DFT results

We ran DFT-r2SCAN on H<sub>6</sub>Rb<sub>2</sub>SiZn (space group R-3m, No. 166) and found that its volume is 19 Å³/atom.
We ran r2SCAN+U on a Ba<sub>3</sub>HgMn<sub>2</sub>O<sub>24</sub>S<sub>6</sub>(2-1-12) slab (space group P312, No. 149) and found that its surface energy is 0.4 J/m2.
We ran r2SCAN+rVV10 on the (01-12) surface of Na4Sn3GeP4 (space group P3m1) (remark: may be polar) and found that its surface energy is 0.7 J/m2.
When IrO<sub>4</sub>Sr (space group C2/c, No. 15) is calculated with DFT-r2SCAN, the bulk modulus is 74 GPa.
When Ba<sub>2</sub>K<sub>2</sub>O<sub>3</sub> (space group R-3m, No. 166) is calculated with r2SCAN+rVV10, the shear modulus is 24 GPa and the Young's modulus is 62 GPa.
When Be<sub>31</sub>C<sub>16</sub>Cr (space group I-43m, No. 217) is calculated with DFT-r2SCAN, the energy of formation is -0.2 eV/atom.
We ran DFT-HSE06 on BaYCuTe2Se (space group Cmcm) and found that its calculated band gap is 1.3 eV.
We ran DFT-r2SCAN on Ca<sub>6</sub>Ga<sub>5</sub>Mg (space group Cmmm, No. 65) and found that its net moment is 0.0 μB/atom.